HSE06 hybrid DFT gives BaIrPdO6 in P312 ((0001) biaxial strain, ε = -0.8%) a cell volume per atom of 15 A^3/atom.
MS0 gives TaWInC in P-6m2 a cell volume per atom of 15 A^3/atom.